short-circuited Pt/PbTiO₃/Pt heterostructure (tetragonal P4mm film, all layers (001)-oriented), 21 cation planes thick, ending in PbO, fcc Pt strained to fit the film, abrupt single-domain model by PBEsol with a finer k-mesh on r²SCAN+rVV10 geometries (remark: the same calculation in r2SCAN+rVV10 missed its lab check; includes any change in the interface's bonding) → change in electron Schottky barrier height on polarization reversal (P away from minus toward the electrode) 0.32 eV
wurtzite ZnO(0001) film sandwiched between Si-terminated CoSi₂(111) electrodes under short-circuit conditions, 8-cation-plane slab, CoSi₂ of the fluorite type strained in plane to fit the ferroelectric, abrupt interfaces, no domain walls by PBEsol with a finer k-mesh on r²SCAN+rVV10 geometries (remark: the same calculation in r2SCAN+rVV10 missed its lab check; an electrode reconstructed; carriers spilled into the film in r2SCAN+rVV10, so barriers and fields reflect a pinned band edge, not the interface; includes any change in the interface's bonding) → change in electron Schottky barrier height on polarization reversal (P away from minus toward the electrode) -0.89 eV
SrMoO₃/t-PbZr₀.₅Ti₀.₅O₃ (P4mm)/SrMoO₃ (001) junction with SrO-terminated electrodes at zero bias (short circuit), 17 cation planes thick, ending in (Zr,Ti)O2, ordered alloy, cubic perovskite SrMoO3 strained to fit the film, abrupt single-domain model by RPBE on r²SCAN+rVV10 geometries (remark: the same calculation in r2SCAN+rVV10 missed its lab check; carriers spilled into the film in r2SCAN+rVV10, so barriers and fields reflect a pinned band edge, not the interface; includes any change in the interface's bonding) → change in electron Schottky barrier height on polarization reversal (P away from minus toward the electrode) 1.63 eV
short-circuited TiN(111)/Hf₀.₅Zr₀.₅O₂(001)/TiN(111) capacitor with a polar Pca2_1 film and Ti-terminated electrodes, 8 cation planes thick, ordered alloy, rock-salt TiN strained to fit the film, abrupt single-domain model, polarization counted from cubic fluorite, with 1/6 O removed for each outermost cation at its top interface, at the top electrode by PBEsol with a finer k-mesh on r²SCAN+rVV10 geometries (remark: the same calculation in r2SCAN+rVV10 missed its lab check; a band edge is near the Fermi level in r2SCAN+rVV10, so carriers may spill into the film; includes any change in the interface's bonding) → change in electron Schottky barrier height on polarization reversal (P away from minus toward the electrode) 0.41 eV
a shorted capacitor of polar (Pca21) Hf0.5Zr0.5O2 (001) between Mo(110) electrodes, 8 cation planes thick, ordered alloy, bcc Mo strained to fit the film, abrupt single-domain model, polarization counted from cubic fluorite, with 1/6 O removed for each outermost cation at its top interface, at the top electrode by r²SCAN+rVV10 (remark: this method missed its lab check; includes any change in the interface's bonding) → change in electron Schottky barrier height on polarization reversal (P away from minus toward the electrode) 0.18 eV, electron barrier change ΔΦn upon switching, scaled to the thick-film limit (polarization away from the electrode minus toward it) 0.18 eV, eff. screening length 0.015 Å
polar o-phase (Pca21) ZrO₂ (111) layer between two grounded Si-terminated CoSi₂ (111) contacts, 6-cation-plane slab, CoSi₂ in the fluorite structure epitaxially strained to the slab, atomically abrupt contacts, no domain walls, zero of polarization at cubic fluorite by PBEsol on r²SCAN+rVV10 geometries (remark: the same calculation in r2SCAN+rVV10 missed its lab check; includes any change in the interface's bonding) → change in electron Schottky barrier height on polarization reversal (P away from minus toward the electrode) -0.10 eV
SrNbO₃/t-PbZr₀.₅Ti₀.₅O₃ (P4mm)/SrNbO₃ (001) junction with SrO-terminated electrodes at zero bias (short circuit), 17 cation planes thick, ending in (Zr,Ti)O2, ordered alloy, cubic perovskite SrNbO3 strained to fit the film, abrupt single-domain model by TASK on r²SCAN+rVV10 geometries (remark: the same calculation in r2SCAN+rVV10 missed its lab check; sensitive to the k-mesh; carriers spilled into the film in r2SCAN+rVV10, so barriers and fields reflect a pinned band edge, not the interface; includes any change in the interface's bonding) → change in electron Schottky barrier height on polarization reversal (P away from minus toward the electrode) 1.00 eV
MFM capacitor at V = 0 (film: Pca21 Hf₀.₅Zr₀.₅O₂ (111), both electrodes: Ru (0001)), 6 cation planes thick, ordered alloy, hcp Ru strained to fit the film, abrupt single-domain model, polarization counted from cubic fluorite, with 1/2 O added for each outermost cation at its top interface, at the bottom electrode by r²SCAN+rVV10 (remark: this method missed its lab check; includes any change in the interface's bonding) → change in electron Schottky barrier height on polarization reversal (P away from minus toward the electrode) -0.17 eV, electron barrier change ΔΦn upon switching, scaled to the thick-film limit (polarization away from the electrode minus toward it) -0.15 eV, eff. screening length -0.021 Å
MFM capacitor at V = 0 (film: Pca21 HfO₂ (001), both electrodes: Ru (0001)), abrupt-interface single-domain slab with 8 cation planes, film lattice imposed in plane on hcp Ru, zero of polarization at cubic fluorite by r²SCAN+rVV10 (remark: this method missed its lab check; the electrode is strained by up to 6.4%; includes any change in the interface's bonding) → change in electron Schottky barrier height on polarization reversal (P away from minus toward the electrode) -0.22 eV, electron barrier change ΔΦn upon switching, scaled to the thick-film limit (polarization away from the electrode minus toward it) -0.21 eV, eff. screening length -0.017 Å
short-circuited ZrN(111)/Hf₀.₅Zr₀.₅O₂(001)/ZrN(111) capacitor with a polar Pca2_1 film and Zr-terminated electrodes, 8-cation-layer ordered-alloy film, NaCl-type ZrN coherently strained to it, single domain, atomically abrupt interfaces, cubic fluorite as the polarization reference by TASK on r²SCAN+rVV10 geometries (remark: the same calculation in r2SCAN+rVV10 missed its lab check; the electrode is strained by up to 6.7%; a band edge is near the Fermi level in r2SCAN+rVV10, so carriers may spill into the film; includes any change in the interface's bonding) → change in electron Schottky barrier height on polarization reversal (P away from minus toward the electrode) 0.97 eV
wurtzite-phase AlN(0001) layer between two aluminum (001) contacts held at the same potential, 8-cation-layer film, fcc Al electrodes strained to the film's lattice, monodomain, sharp interfaces by RPBE on r²SCAN+rVV10 geometries (remark: the same calculation in r2SCAN+rVV10 missed its lab check; an electrode reconstructed; includes any change in the interface's bonding) → change in electron Schottky barrier height on polarization reversal (P away from minus toward the electrode) -0.03 eV
wurtzite Ga₀.₆₇Sc₀.₃₃N(0001) film sandwiched between Nb-terminated NbN(111) electrodes under short-circuit conditions, 8 cation layers, ordered alloy whose minority cations form zigzag chains, rocksalt NbN pseudomorphic to the film, single ferroelectric domain, abrupt junctions by r²SCAN+rVV10 (remark: this method missed its lab check; the electrode is strained by up to 6.2%; includes any change in the interface's bonding) → change in electron Schottky barrier height on polarization reversal (P away from minus toward the electrode) 0.13 eV, electron barrier change ΔΦn upon switching, scaled to the thick-film limit (polarization away from the electrode minus toward it) 0.13 eV, eff. screening length 0.005 Å
wurtzite AlN(0001) film sandwiched between O-terminated IrO₂(100) electrodes under short-circuit conditions, thickness: 8 cation planes, electrodes: IrO₂ (rutile) strained to the film, domain state: single by LDA on r²SCAN+rVV10 geometries (remark: the same calculation in r2SCAN+rVV10 missed its lab check; an electrode reconstructed; an interface reacted; includes any change in the interface's bonding) → change in electron Schottky barrier height on polarization reversal (P away from minus toward the electrode) 0.24 eV
SrVO₃/t-PbTiO₃ (P4mm)/SrVO₃ (001) junction with SrO-terminated electrodes at zero bias (short circuit), abrupt interfaces, cubic-phase perovskite SrVO₃ strained to match a single-domain, TiO₂-terminated film of 17 cation planes by RPBE on r²SCAN+rVV10 geometries (remark: the same calculation in r2SCAN+rVV10 missed its lab check; sensitive to spin; carriers spilled into the film in r2SCAN+rVV10, so barriers and fields reflect a pinned band edge, not the interface; includes any change in the interface's bonding) → change in electron Schottky barrier height on polarization reversal (P away from minus toward the electrode) 1.21 eV
(0001) slab of AlN in the wurtzite structure between the LaO faces of shorted LaNiO₃(001) electrodes, 8 cation layers in the film, cubic perovskite-type LaNiO₃ strained to the film's in-plane lattice, sharp-interface monodomain model by RPBE on r²SCAN+rVV10 geometries (remark: the same calculation in r2SCAN+rVV10 missed its lab check; an electrode reconstructed; a band edge is near the Fermi level in r2SCAN+rVV10, so carriers may spill into the film; includes any change in the interface's bonding) → change in electron Schottky barrier height on polarization reversal (P away from minus toward the electrode) 4.12 eV
(0001)-oriented wurtzite-type AlN between B-terminated ZrB₂(0001) electrodes at zero bias, 8-cation-layer film, ZrB₂ electrodes (AlB₂ structure) strained to the film's lattice, monodomain, sharp interfaces by PBEsol on r²SCAN+rVV10 geometries (remark: the same calculation in r2SCAN+rVV10 missed its lab check; includes any change in the interface's bonding) → change in electron Schottky barrier height on polarization reversal (P away from minus toward the electrode) -1.33 eV
wurtzite-phase AlN(0001) layer between two palladium (111) contacts held at the same potential, 8-cation-layer film, fcc Pd electrodes strained to the film's lattice, monodomain, sharp interfaces by RPBE on r²SCAN+rVV10 geometries (remark: the same calculation in r2SCAN+rVV10 missed its lab check; includes any change in the interface's bonding) → change in electron Schottky barrier height on polarization reversal (P away from minus toward the electrode) 0.36 eV
wurtzite-phase Al₀.₆₇Sc₀.₃₃N(0001) layer between two platinum (111) contacts held at the same potential, thickness 12 cation planes, cation-ordered alloy (zigzag chains of the less abundant cation), fcc-Pt strained in plane to the ferroelectric, atomically sharp interfaces, monodomain by PBEsol with a finer k-mesh on r²SCAN+rVV10 geometries (remark: the same calculation in r2SCAN+rVV10 missed its lab check; includes any change in the interface's bonding) → change in electron Schottky barrier height on polarization reversal (P away from minus toward the electrode) -0.31 eV
polar o-phase (Pca21) ZrO₂ (001) layer between two grounded Si-terminated NiSi₂ (001) contacts, 8-cation-plane slab, NiSi₂ in the fluorite structure epitaxially strained to the slab, atomically abrupt contacts, no domain walls, zero of polarization at cubic fluorite by LDA on r²SCAN+rVV10 geometries (remark: the same calculation in r2SCAN+rVV10 missed its lab check; the electrode is strained by up to 5.8%; an electrode reconstructed; includes any change in the interface's bonding) → change in electron Schottky barrier height on polarization reversal (P away from minus toward the electrode) 0.04 eV
wurtzite Al₀.₆₇Sc₀.₃₃N(0001) film sandwiched between Nb-terminated NbN(111) electrodes under short-circuit conditions, 8 cation layers, ordered alloy whose minority cations form zigzag chains, rocksalt NbN pseudomorphic to the film, single ferroelectric domain, abrupt junctions by LDA on r²SCAN+rVV10 geometries (remark: the same calculation in r2SCAN+rVV10 missed its lab check; the electrode is strained by up to 5.0%; a band edge may be pinned at the Fermi level; includes any change in the interface's bonding) → change in electron Schottky barrier height on polarization reversal (P away from minus toward the electrode) 0.58 eV
MFM capacitor at V = 0 (film: Pca21 Hf₀.₅Zr₀.₅O₂ (001), both electrodes: W (110)), 8 cation planes thick, ordered alloy, bcc W strained to fit the film, abrupt single-domain model, polarization counted from cubic fluorite, with 1/2 O removed and 1/2 N added for each outermost cation at its top interface, at the bottom electrode by PBEsol with a finer k-mesh on r²SCAN+rVV10 geometries (remark: the same calculation in r2SCAN+rVV10 missed its lab check; includes any change in the interface's bonding) → change in electron Schottky barrier height on polarization reversal (P away from minus toward the electrode) -0.36 eV
a shorted capacitor of tetragonal (P4mm) BaTiO3 (001) between SrO-ended SrRuO3(001) electrodes, 17 cation planes thick, ending in TiO2, cubic perovskite SrRuO3 strained to fit the film, abrupt single-domain model, with Zr in place of all the outermost cations at its top interface, at the bottom electrode by PBEsol on r²SCAN+rVV10 geometries (remark: the same calculation in r2SCAN+rVV10 missed its lab check; a band edge is near the Fermi level in r2SCAN+rVV10, so carriers may spill into the film; includes any change in the interface's bonding) → change in electron Schottky barrier height on polarization reversal (P away from minus toward the electrode) 0.84 eV
short-circuited Pt/BaTiO₃/Pt heterostructure (tetragonal P4mm film, all layers (001)-oriented), 21 cation planes thick, ending in TiO2, fcc Pt strained to fit the film, abrupt single-domain model by RPBE on r²SCAN+rVV10 geometries (remark: the same calculation in r2SCAN+rVV10 missed its lab check; carriers spilled into the film in r2SCAN+rVV10, so barriers and fields reflect a pinned band edge, not the interface; includes any change in the interface's bonding) → change in electron Schottky barrier height on polarization reversal (P away from minus toward the electrode) 0.53 eV
a shorted capacitor of wurtzite AlN (0001) between Re(0001) electrodes, 8 cation planes thick, hcp Re strained to fit the film, abrupt single-domain model by LDA on r²SCAN+rVV10 geometries (remark: the same calculation in r2SCAN+rVV10 missed its lab check; includes any change in the interface's bonding) → change in electron Schottky barrier height on polarization reversal (P away from minus toward the electrode) -0.25 eV
short-circuited Al/PbTiO₃/Al heterostructure (tetragonal P4mm film, all layers (001)-oriented), 17 cation planes thick, ending in PbO, fcc Al strained to fit the film, abrupt single-domain model by PBEsol with a finer k-mesh on r²SCAN+rVV10 geometries (remark: the same calculation in r2SCAN+rVV10 missed its lab check; sensitive to the k-mesh; a band edge is near the Fermi level in r2SCAN+rVV10, so carriers may spill into the film; includes any change in the interface's bonding) → change in electron Schottky barrier height on polarization reversal (P away from minus toward the electrode) 0.31 eV
short-circuited Rh/BaTiO₃/Rh heterostructure (tetragonal P4mm film, all layers (001)-oriented), 17 cation planes thick, ending in BaO, fcc Rh strained to fit the film, abrupt single-domain model by PBEsol with a finer k-mesh on r²SCAN+rVV10 geometries (remark: the same calculation in r2SCAN+rVV10 missed its lab check; a band edge may be pinned at the Fermi level; includes any change in the interface's bonding) → change in electron Schottky barrier height on polarization reversal (P away from minus toward the electrode) -0.32 eV
MFM capacitor of tetragonal (P4mm) BaTiO₃ (001) with its TiN(001) top and bottom electrodes shorted, 16 cation planes thick, ending in TiO2 below and BaO above, rock-salt TiN strained to fit the film, abrupt single-domain model, at the top electrode by RPBE on r²SCAN+rVV10 geometries (remark: the same calculation in r2SCAN+rVV10 missed its lab check; the electrode is strained by up to 6.1%; carriers spilled into the film in r2SCAN+rVV10, so barriers and fields reflect a pinned band edge, not the interface; rough, as the potential in the film isn't linear; includes any change in the interface's bonding) → change in electron Schottky barrier height on polarization reversal (P away from minus toward the electrode) -0.29 eV
wurtzite-phase AlN(0001) layer between two silver (111) contacts held at the same potential, 8-cation-layer film, fcc Ag electrodes strained to the film's lattice, monodomain, sharp interfaces by r²SCAN+rVV10 (remark: this method missed its lab check; the electrode is strained by up to 5.3%; an electrode reconstructed; includes any change in the interface's bonding) → change in electron Schottky barrier height on polarization reversal (P away from minus toward the electrode) 1.28 eV, electron barrier change ΔΦn upon switching, scaled to the thick-film limit (polarization away from the electrode minus toward it) 1.35 eV, eff. screening length 0.044 Å